lanthanum tetraboride [P4/mbm]; DFT (r2SCAN); elastic constant (C11): 402 GPa; elastic constant (C12): 58.7 GPa; elastic constant (C13): 53.6 GPa; elastic constant (C33): 419 GPa; elastic constant (C44): 150 GPa; elastic constant (C66): 154 GPa
TaNi7 [P-6m2]; DFT (r2SCAN); elastic constant (C11): 359 GPa; elastic constant (C12): 182 GPa; elastic constant (C13): 146 GPa; elastic constant (C33): 389 GPa; elastic constant (C44): 66.6 GPa
double perovskite Y2CoMnO6; r2SCAN+U; elastic constant (C11): 291 GPa; elastic constant (C12): 146 GPa; elastic constant (C13): 125 GPa; elastic constant (C22): 301 GPa; elastic constant (C23): 146 GPa; elastic constant (C33): 289 GPa
InTiTaO6 [P-31c]; DFT (r2SCAN); elastic constant (C11): 362 GPa; elastic constant (C12): 161 GPa; elastic constant (C13): 118 GPa; elastic constant (C33): 220 GPa; elastic constant (C44): 81.4 GPa; elastic constant (C15): 4.3 GPa
TaSbO5 [C2/c]; DFT (r2SCAN); elastic constant (C11): 547 GPa; elastic constant (C12): 66.5 GPa; elastic constant (C13): 138 GPa; elastic constant (C22): 457 GPa; elastic constant (C23): 150 GPa; elastic constant (C33): 329 GPa
Ge2SbO6 [C2/c]; DFT (r2SCAN); elastic constant (C11): 110 GPa; elastic constant (C12): 41.7 GPa; elastic constant (C13): 12.1 GPa; elastic constant (C22): 117 GPa; elastic constant (C23): 38.9 GPa; elastic constant (C33): 127 GPa
USb2O6 [C2/m]; r2SCAN+rVV10; elastic constant (C44): 34.4 GPa; elastic constant (C55): 33.8 GPa; elastic constant (C66): 72.1 GPa; elastic constant (C15): -9.5 GPa; elastic constant (C25): 5.1 GPa; elastic constant (C35): 14.9 GPa
KSn2Se4 [Cm]; r2SCAN+rVV10; elastic constant (C46): -1.4 GPa
CaLaPt2As2 [P-3m1]; DFT (r2SCAN); elastic constant (C11): 200 GPa; elastic constant (C12): 120 GPa; elastic constant (C13): 42.2 GPa; elastic constant (C33): 116 GPa; elastic constant (C44): 32.9 GPa; elastic constant (C14): -6.0 GPa
CeMoO4Br [Pc]; r2SCAN+U; elastic constant (C11): 137 GPa; elastic constant (C12): 30.4 GPa; elastic constant (C13): 48.9 GPa; elastic constant (C22): 105 GPa; elastic constant (C23): 62.9 GPa; elastic constant (C33): 124 GPa
BaGa2O3S [Imm2]; DFT (r2SCAN); elastic constant (C44): 35.5 GPa; elastic constant (C55): 39.3 GPa; elastic constant (C66): 25.6 GPa
Ag3V4O12 [P1]; DFT (r2SCAN); elastic constant (C11): 212 GPa; elastic constant (C12): 58.3 GPa; elastic constant (C13): 74.7 GPa; elastic constant (C22): 71.4 GPa; elastic constant (C23): 44.3 GPa; elastic constant (C33): 119 GPa
CrPd9Au2 [P4/mmm]; DFT (r2SCAN); elastic constant (C11): 212 GPa; elastic constant (C12): 156 GPa; elastic constant (C13): 155 GPa; elastic constant (C33): 210 GPa; elastic constant (C44): 67.1 GPa; elastic constant (C66): 78.2 GPa
Ir2MnGa [Fm-3m]; DFT (r2SCAN); elastic constant (C11): 307 GPa; elastic constant (C12): 203 GPa; elastic constant (C44): 137 GPa
β-zirconium(II) iodide; r2SCAN+rVV10; elastic constant (C11): 93.1 GPa; elastic constant (C12): 14.0 GPa; elastic constant (C13): 9.5 GPa; elastic constant (C22): 88.2 GPa; elastic constant (C23): 8.2 GPa; elastic constant (C33): 30.4 GPa
Sc8Ru2Zn [Imm2]; DFT (r2SCAN); elastic constant (C44): 13.0 GPa; elastic constant (C55): 31.8 GPa; elastic constant (C66): 41.3 GPa
HfZrTiNi4As4 [Pm]; DFT (r2SCAN); elastic constant (C46): -0.1 GPa
Mn2F7 [P-1]; r2SCAN+U+rVV10; elastic constant (C11): 60.2 GPa; elastic constant (C12): 15.9 GPa; elastic constant (C13): 22.5 GPa; elastic constant (C22): 26.1 GPa; elastic constant (C23): 11.5 GPa; elastic constant (C33): 40.6 GPa
PdGeTe [P213]; DFT (r2SCAN); elastic constant (C11): 180 GPa; elastic constant (C12): 54.1 GPa; elastic constant (C44): 32.5 GPa
ZrRhPdGa [I-4m2]; DFT (r2SCAN); elastic constant (C11): 204 GPa; elastic constant (C12): 183 GPa; elastic constant (C13): 145 GPa; elastic constant (C33): 261 GPa; elastic constant (C44): 62.8 GPa; elastic constant (C66): 134 GPa
Zr3Mo [Imm2]; DFT (r2SCAN); elastic constant (C44): 50.4 GPa; elastic constant (C55): 36.7 GPa; elastic constant (C66): 49.8 GPa
Y4Se2S [R-3m]; r2SCAN+rVV10; elastic constant (C11): 133 GPa; elastic constant (C12): 34.1 GPa; elastic constant (C13): 54.7 GPa; elastic constant (C33): 127 GPa; elastic constant (C44): 51.9 GPa; elastic constant (C14): 23.2 GPa
NaInCr2O8·2H2O [C2/m]; DFT (r2SCAN); elastic constant (C11): 50.8 GPa; elastic constant (C12): 17.6 GPa; elastic constant (C13): 33.3 GPa; elastic constant (C22): 114 GPa; elastic constant (C23): 40.1 GPa; elastic constant (C33): 105 GPa
(NH4)2TiP4O13 [P-1]; r2SCAN+rVV10; elastic constant (C44): 18.6 GPa; elastic constant (C55): 18.7 GPa; elastic constant (C66): 33.3 GPa; elastic constant (C14): 7.4 GPa; elastic constant (C15): -10.8 GPa; elastic constant (C16): -11.2 GPa